First-principles data

r²SCAN gives a Ga atom (bonded to 5 O; 3.89 Å from the defect) at an O vacancy (charge 0; the missing O was bonded to 2 In and 2 Zn; nearest metals In at 1.7 Å, Zn at 1.9 Å, In at 2.1 Å, Zn at 2.1 Å and Ga at 3.4 Å) in reduced-density amorphous InGaZnO4 (ρ = 5.24 g cm⁻³) (remark: such values missed their lab check; a learned potential made the glass) a C_Q (e²qQ/h) of ⁷¹Ga of -16.3 MHz and an EFG asymmetry parameter η of 0.68.
r²SCAN gives a Ga atom (bonded to 4 O; 3.82 Å from the defect) at an O vacancy (charge 0; the missing O was bonded to 4 Ga; nearest metals Ga at 1.4 Å, Ga at 2.0 Å, Ga at 2.1 Å, Ga at 2.2 Å and Ga at 3.4 Å) in non-crystalline Ga2O3 (remark: such values missed their lab check; a learned potential made the glass) a C_Q (e²qQ/h) of ⁷¹Ga of 23.2 MHz and an EFG asymmetry parameter η of 0.16.
HSE06 on r2SCAN geometries predicts that a Ga atom (with a share of the trapped electrons; neighbours O at 1.83, 1.97 and 2.02 Å; nearest metal In at 2.64 Å; 2.2 Å from the defect) at an O vacancy holding one H (charge -1; as H on metal; the missing O was bonded to 1 In and 3 Ga; nearest metals Ga at 1.8 Å, Ga at 2.2 Å, In at 2.2 Å, Ga at 2.4 Å and Ga at 3.0 Å) in amorphous In-Ga-Zn-O (In:Ga:Zn = 1:3:2) (remark: such values missed their lab check; a learned potential made the glass; metals trap two of the electrons, and in HSE06 such forms are almost never as stable as charge +1; includes a lasting rearrangement of the glass) has a C_Q (e²qQ/h) of ⁷¹Ga of -32.4 MHz and an EFG asymmetry parameter η of 0.37.
HSE06 on r2SCAN geometries gives a Ga atom (bonded to 5 O at 1.90 to 2.06 Å) in amorphous In-Ga-Zn-O (In:Ga:Zn = 2:2:1) (defect-free, quenched sample 3) (remark: such values missed their lab check; a learned potential made the glass) a C_Q (e²qQ/h) of ⁷¹Ga of -10.2 MHz.
HSE06 on r2SCAN geometries gives a Ga atom (bonded to 4 O; 3.68 Å from the defect) at interstitial H (charge -1; as a hydroxyl; nearest metals Zn at 2.3 Å, Zn at 2.4 Å, In at 2.5 Å, Zn at 2.8 Å and Zn at 3.1 Å) in amorphous In-Ga-Zn oxide (In:Ga:Zn = 1:1:2) (remark: such values missed their lab check; a learned potential made the glass; metals trap two of the electrons, and in HSE06 such forms are almost never as stable as charge +1) a C_Q (e²qQ/h) of ⁷¹Ga of 19.2 MHz.